Simulation summary

When SiMe2Cl2 adsorbed on amorphous HfO2 with 6.7 OH per nm² (adsorbed as the whole molecule, 0.84 per square nanometre) is calculated with HSE06-D3//r2SCAN+rVV10 (remark: not checked against measurements; one small patch, and a learned potential made the glass; at best metastable, as a reacted form is lower in r2SCAN+rVV10; a bond of the surface opens), the adsorbate binding energy E<sub>b</sub> (more negative = stronger binding) is -1.12 eV.
We ran optB88-vdW//r2SCAN+rVV10 on the reaction N-H* + MoCl5 → N-MoCl4* + HCl on α-cristobalite SiO<sub>2</sub>(101) slab terminated with NH<sub>2</sub> at 4.9 groups/nm² (slab cell with a surface area of 1.63 nm²) (remark: not checked against measurements; the adsorbed by-product has given its proton to another atom; the slab has a lower form; the surface is metastable, as it has a lower form) and found that its adsorbed-product state energy with respect to the isolated reactants is -1.31 eV and its desorption energy E<sub>des</sub> of the gas-phase product is 0.83 eV.
When H loss from hfac* to give CF<sub>3</sub>C(O)CC(CF<sub>3</sub>)O* and H* on the (111) surface of rhodium (hfac: hexafluoroacetylacetonate) is calculated with harmonic transition-state theory on RPBE//rev-vdW-DF2, the log₁₀ of the forward rate constant k<sub>f</sub> (s⁻¹) at 200 °C is 6.2, the log₁₀ of the forward rate constant k<sub>f</sub> (s⁻¹) at 300 °C is 7.5, the log₁₀ of the forward rate constant k<sub>f</sub> (s⁻¹) at 400 °C is 8.4 and the log10 of the reverse reaction rate per site in s⁻¹ at unit coverages and 300 °C is 4.7.
We ran rev-vdW-DF2//r2SCAN+rVV10 on the etch step (*N)2SiF2 + H2(g) → (*N)SiHF2 + *NH (H2 breaking the Si-N back bond; once the site has reacted with 1 HF; the site also has a dative bond to *NH2) on β-Si<sub>3</sub>N<sub>4</sub>(0001) with a NH<sub>2</sub> coverage of 6.0 nm⁻² and a NH coverage of 6.0 nm⁻² (A = 1.50 nm² per surface cell) (remark: r2SCAN+rVV10 missed its lab check on barriers; other bonds change too) and found that its reverse activation energy is 1.58 eV.
We ran DFT-r2SCAN on Ti at the hcp Ru Σ13 (31-40)[0001] symmetric tilt boundary (one impurity atom per 0.83 nm²) (remark: only its sign was checked against measurements; the host has moments that may be an artifact) and found that its Rice-Wang change in cleavage work per impurity atom (negative when embrittling), impurity left in place on cleavage is 0.17 eV and its solute-induced change in work of separation, without solute migration to a more stable surface site is 0.03 J/m².
When interstitial O<sub>2</sub> in a-InGaZnO<sub>4</sub> (cooling rate 3 K/ps) (cavity-adjacent site, triplet η¹-O<sub>2</sub> on Zn when q = 0, r(Zn–O) = 2.43 Å, terminal O not metal-coordinated, E<sub>C</sub> − E<sub>F</sub> = 0, relative to O<sub>2</sub>(g)) is calculated with DD-PBE0 (remark: a learned potential made the glass; not checked against measurements, and a related check on crystals missed; without dispersion; one site in one model), the defect formation energy, q = -1 is -0.05 eV and the defect formation energy, q = -2 is -1.02 eV.
We ran ωB97M-V//r2SCAN+rVV10 with a CCSD(T) cluster correction on the reaction SiH4(g) + Cl* → H* + SiH3Cl(g) (exchange with a surface group; the two bonds swap partners) at a surface Ge atom next to Si on chlorine-passivated silicon (001) surface with 2×1 periodicity (lateral cell area of 2.36 nm²) (remark: not checked against measurements; other bonds change too) and found that its E<sub>a</sub> (relative to the adsorbed state) is 1.47 eV, its energy of the transition state above the separated reactants is 1.31 eV and its reverse barrier from the adsorbed products is 1.62 eV.
When the intermediate in the aqueous cleavage of the Si-C bond of Si(OH)3-CH2Cl (a cluster model of a low-k film, as made or after a plasma) by F⁻ (3 further explicit waters, etchant at 1 mol/L, associative path; at this point: adduct) is calculated with ωB97M-V/SMD//B3LYP-D4, the Wiberg bond order (WBO) of the silicon–carbon bond to the leaving group is 0.70, the q<sub>IAO</sub>(central Si) is 1.82 e, the partial charge on the leaving carbon from intrinsic atomic orbital analysis is -0.69 e and the Wiberg bond index of the newly formed Si–F bond is 0.43.